{"compound": "shorted metal-ferroelectric-metal structure of Pca2_1 Hf0.5Zr0.5O2(001) with O-terminated RuO2(100) as top and bottom electrodes", "system": "8 cation planes thick, ordered alloy, rutile RuO2 strained to fit the film, abrupt single-domain model, polarization counted from cubic fluorite, with 1/2 O removed and 1/2 F added for each outermost cation at its top interface, at the top electrode", "method": "PBEsol with a finer k-mesh on r²SCAN+rVV10 geometries", "remark": "the same calculation in r2SCAN+rVV10 missed its lab check; an electrode reconstructed; sensitive to spin; includes any change in the interface's bonding", "change in the electron barrier on polarization switching (pointing away from the electrode minus toward it) [eV]": 0.83}
{"compound": "amorphous SiO2 surface model (OH coverage = 4.1 nm⁻²)", "system": "band of the O-C stretch of CH3 bonded to O (mixed with the Si-O stretch of O bonded to Hf and Si; 2 modes per cell) at the reacting site after the step O-H* + O-Hf(OMe)3* → (O)2Hf(OMe)2* + MeOH (earlier: Hf(OMe)4 monomer binds at O-H and loses OMe as MeOH), cell area 1.5 nm²", "method": "PBEsol", "remark": "not checked against measurements; one small patch, and a learned potential made the glass; the product may have lower forms; rough, from few k-points", "infrared intensity (per cell, summed over both in-plane directions) [km/mol]": 520}
{"compound": "RhCl(CO)2(a) → Rh(CO)2(a) + Cl(a) on the Rh(111) surface with a preadsorbed aluminum density of 11.9 atoms/nm²", "system": "surface cell area 1.01 nm²", "method": "optB88-vdW//rev-vdW-DF2", "remark": "the same calculation in rev-vdW-DF2 missed its lab check on clean surfaces' barriers; a bond is so stretched that an adsorbate may be little more than its pieces; an adsorbed state may be short-lived; it may split as it lands; the search may have missed a lower arrangement of the layer", "activation barrier from the adsorbed reactant [eV]": 0.07}
{"compound": "the reaction SiH2Cl2* → SiHCl2* + H* on Si-terminated TaSi2(10-12) precovered with 7.9 CH3O per nm²", "system": "1.53 nm² cell", "method": "rev-vdW-DF2", "remark": "this method missed its lab check on clean surfaces' barriers; the surface itself rearranges; the layer rearranges into a lower form than its reference; an adsorbed state may be short-lived; it may split as it lands; the layer has a lower arrangement that the search missed; counts from the reactant's rearranged layer; the top may be too high, as its layer is in a higher form than the reactant's; the search may have missed a lower arrangement of the layer; may include a further rebuilding of the surface; the barrier may be too low, as DFT didn't follow the whole path", "activation barrier from the adsorbed reactant [eV]": 0.74}
{"compound": "cubic silicon carbide (SiC)", "space_group": "F-43m", "system": "under uniaxial tension along [211], all other stress components relaxed", "method": "r2SCAN", "strain energy (at 1% tensile strain) [meV/atom]": 1.6, "strain energy (at 2.5% tensile strain) [meV/atom]": 9.6, "strain energy (at 5% tensile strain) [meV/atom]": 37.3, "strain energy (at 7.5% tensile strain) [meV/atom]": 81.0, "strain energy (at 10% tensile strain) [meV/atom]": 138.5, "strain energy (at 12.5% tensile strain) [meV/atom]": 207.1}
{"compound": "HfO2(-111) (monoclinic, hydroxylated, terminal OH 2.3/nm², bridging OH 2.3/nm²)", "system": "band of the bend of OH bonded to two Hf (the 3rd highest in wavenumber of 4 such; one mode per cell) at the reacting site after the step O-H* + SiCl4 → O-SiCl3* + HCl, cell area 1.3 nm²", "method": "PBEsol", "remark": "not checked against measurements; the product may have lower forms; less sure, as it couples to atoms that were held; rough, from few k-points", "infrared intensity (per cell, summed over both in-plane directions) [km/mol]": 200}
{"compound": "amorphous In-Ga mixed oxide with a molar In-to-Ga ratio of 2:1", "system": "O atom (bonded to 4 In at 2.15 to 2.32 Å), undefected host, quenched structure no. 8", "method": "r2SCAN", "remark": "such values missed their lab check; a learned potential made the glass", "quadrupole coupling C_Q of ¹⁷O [MHz]": -2.91, "field-gradient asymmetry η": 0.37}
{"compound": "formation of the [B(C6H4O2)(OH)2]⁻ anion by H⁺ release from aqueous [B(C6H5O2)(OH)2]", "system": "ligand, in any protonation state: catecholate", "method": "PBE0-D3(BJ)/SMD//B3LYP-D4 with 12 explicit outer waters", "remark": "the same calculation in ωB97M-V/SMD missed its lab check; the method's mean absolute error on like measurements is 2.2 log units", "pKa at 25 °C": 0.0}
{"compound": "gas-phase dissociative ionization e⁻ + Fe(CO)4(PMe3) → Fe(CO)4 + PMe3⁺ + 2 e⁻", "method": "r²SCAN-D4//ωB97X-D3(BJ)", "remark": "not checked against measurements; the double hybrid and the other functionals disagree; a ground state's spin is unsure", "thermochemical threshold energy at 0 K [eV]": 9.87}
{"compound": "amorphous Ga-Zn mixed oxide with a molar Ga-to-Zn ratio of 1:2", "system": "H atom (of a hydroxyl; nearest O at 1.011 and 1.56 Å; its O has Ga at 1.90 Å (which has 4 O), Zn at 2.04 Å (4 O), Zn at 2.26 Å (5 O)) at interstitial H (charge +1; as a hydroxyl; nearest metals Zn at 2.3 Å, Zn at 2.5 Å, Ga at 2.6 Å, Zn at 2.8 Å and Zn at 2.9 Å)", "method": "r2SCAN", "remark": "such values missed their lab check, which had only other elements; a learned potential made the glass", "quadrupole coupling C_Q of ²H [MHz]": 0.166, "field-gradient asymmetry η": 0.05}
{"compound": "rutile titanium dioxide", "system": "Ni atom occupying a Ti lattice site, charge +1, spin 1/2, about C1 symmetry, nucleus: Ti with 6 O at 1.80 to 2.19 Å, 2.19 Å from the atom with the most spin", "method": "HSE06", "remark": "hardly checked against measurements for such a metal; this charge is never the stable one; the ground state is unsure", "isotropic ⁴⁷Ti hyperfine coupling a [MHz]": 2.51, "axial ⁴⁷Ti hyperfine coupling b (A∥ = a + 2b) [MHz]": 0.15}
{"compound": "amorphous In2O3", "system": "In atom (neighbours O at 2.05, 2.06, 2.19 and 2.45 Å; H at 1.83 Å; nearest metal In at 3.12 Å; 1.83 Å from the defect) at an O vacancy holding one H (charge +1; as H on metal; the missing O was bonded to 4 In; nearest metals In at 2.0 Å, In at 2.3 Å, In at 2.4 Å, In at 2.8 Å and In at 4.0 Å)", "method": "HSE06 ΔSCF on r²SCAN geometries", "remark": "not checked against measurements; a learned potential made the glass; without the cell's charged background, about 0.2 eV higher per unit of positive charge", "core-level In 3d binding-energy shift (relative to its element's mean in the defect-free film) [eV]": 0.69}